{"formula": "m-phase Hf₀.₅Zr₀.₅O₂ (P21/c) with a tellurium content of 12.5% of all cations", "case": "stress-free, one quasi-random Hf14Zr14Te4O64 cell", "xc": "HSE06", "remark": "not checked against measurements", "mean electronic dielectric constant": 4.59}
{"formula": "Si", "case": "lithium interstitial complexed with an oxygen interstitial, charge +1, Cs symmetry, local vibrational mode: the 3rd highest of 4, mainly a stretch of O-Li", "xc": "HSE06 at r²SCAN's lattice", "vibrational wavenumber in the harmonic approximation using a cell with 64 sites and a single k point [cm⁻¹]": 578}
{"formula": "gas-phase dissociative electron attachment e⁻ + Te(OH)(OEt) → Te(OH) + OEt⁻", "xc": "B2GP-PLYP-D3(BJ)//ωB97X-D3(BJ)", "remark": "not checked against measurements", "thermodynamic threshold (T = 0 K) [eV]": 0.77}
{"formula": "AlMe3 adsorbed on bare 4H-SiC(11-20)", "case": "coverage 0.93 per nm², intact", "xc": "HSE06-D3//r²SCAN+rVV10", "remark": "the same calculation in r2SCAN+rVV10 missed its lab check", "ΔE_ads relative to ½ Al2(CH3)6(g) [eV]": -3.06}